First-principles data

| Crystal | Space group | Method | Highest polar longitudinal frequency [cm-1] |
|---|---|---|---|
| CaBa3F8 | I4/mmm | r²SCAN | 371 |